Simulation summary

Crystal	Case	Method	Remark	Result
cleavage of the Ge–O bond by aqueous F⁻ in the Ge(OGeH3)2(OH)-OGeH3 cluster model of GeO2	3 extra explicit H2O, [etchant] = 1 M, associative pathway	ωB97M-V/C-PCM//B3LYP-D4	this method missed its lab check	ΔG‡ at 25 °C (maximum rise in G from the reactants or any prior minimum) 62.9 kJ mol⁻¹; decadic logarithm of the Eyring–Polanyi rate per bond in s⁻¹ at 25 °C with etchant at 1 mol dm⁻³ 1.8
H3PO4-induced splitting of In(OH)2(H2O)-OIn(OH)2(H2O) (In2O3 model cluster) at its In–O bond under aqueous conditions	1 M etchant, 3 more waters treated explicitly, bond from the metal to the incoming group forms first	ωB97M-V/C-PCM//B3LYP-D4	this method missed its lab check; the metal has fewer neighbors than in many solids, so may react far more easily than its film; the metal may hold too few waters; ωB97M-V's barriers on metals are below measured ones; forms with a further bridge, which can be much lower, were left out	ΔG‡ at 25 °C (maximum rise in G from the reactants or any prior minimum) 41.7 kJ mol⁻¹; decadic logarithm of the Eyring–Polanyi rate per bond in s⁻¹ at 25 °C with etchant at 1 mol dm⁻³ 5.5
aqueous reaction SnF3-NHSn(OH)3 + F⁻ (Sn–N cleavage, cluster model of an oxidized Sn nitride surface)	1 M etchant, 3 more waters treated explicitly, bond from the metal to the incoming group forms first	ωB97M-V/C-PCM//B3LYP-D4	this method missed its lab check; a lower path may exist; the metal has fewer neighbors than in many solids, so may react far more easily than its film; the metal may hold too few waters; ωB97M-V's barriers on metals are below measured ones; forms with a further bridge, which can be much lower, were left out	ΔG‡ at 25 °C (maximum rise in G from the reactants or any prior minimum) 105.6 kJ mol⁻¹; decadic logarithm of the Eyring–Polanyi rate per bond in s⁻¹ at 25 °C with etchant at 1 mol dm⁻³ -5.7
the aqueous cleavage of the Si-Si bond of SiH(SiH3)2-SiH3 (a cluster model of silicon) by HF	4 further explicit waters, etchant at 1 mol/L, an alternative to the lowest path found, direct path with no adduct	PBE0-D3(BJ)/SMD//B3LYP-D4	this method missed its lab check	ΔG‡ at 25 °C (maximum rise in G from the reactants or any prior minimum) 131.0 kJ mol⁻¹
H3PO4-induced splitting of Ge(OH)3-OGe(OH)3 (GeO2 model cluster) at its Ge–O bond under aqueous conditions	4 extra explicit H2O, [etchant] = 1 M, associative pathway	ωB97M-V/C-PCM//B3LYP-D4	this method missed its lab check	ΔG‡ at 25 °C (maximum rise in G from the reactants or any prior minimum) 42.0 kJ mol⁻¹; decadic logarithm of the Eyring–Polanyi rate per bond in s⁻¹ at 25 °C with etchant at 1 mol dm⁻³ 5.4
water-induced splitting of the Si–N linkage of Si(NH2)3-NH2 (a molecular model of silicon nitride) in aqueous media	1 extra explicit H2O, pure water with no added etchant, stepwise via adduct	LC-ωPBE-D3(BJ)/SMD//B3LYP-D4	this method missed its lab check; ωB97M-V's Si-N barriers are far below those from measured etch rates	ΔG‡ at 25 °C (maximum rise in G from the reactants or any prior minimum) 87.2 kJ mol⁻¹; log10 of the reaction rate per bond in 1/s from the Eyring equation for pure water at 25 °C -2.5
reaction of the silicon oxynitride model cluster Si(OH)3-OSi(NH2)3 with HF and H3O⁺ in water to break the Si–O bond	reactants plus 3 explicit H2O, preformed etchant complex conc. 1 M, associative mechanism	LC-ωPBE-D3(BJ)/SMD//B3LYP-D4	this method missed its lab check	ΔG‡ at 25 °C (maximum rise in G from the reactants or any prior minimum) 34.4 kJ mol⁻¹; decadic logarithm of the Eyring–Polanyi rate per bond in s⁻¹ at 25 °C with the pre-formed etchant complex at 1 mol dm⁻³ 6.8
HCl-induced splitting of Zr(OH)2F-OZr(OH)3 (ZrO2 model cluster) at its Zr–O bond under aqueous conditions	3 more waters included explicitly, 1 mol dm⁻³ etchant with its components already associated, metal first takes up the new ligand	ωB97M-V/C-PCM//B3LYP-D4	this method missed its lab check; the metal has fewer neighbors than in many solids, so may react far more easily than its film; the metal may hold too few waters; ωB97M-V's barriers on metals are below measured ones; forms with a further bridge, which can be much lower, were left out	free energy of activation ΔG_act (25 °C, max. rise from reactants or any prior minimum, even off-path) 66.6 kJ mol⁻¹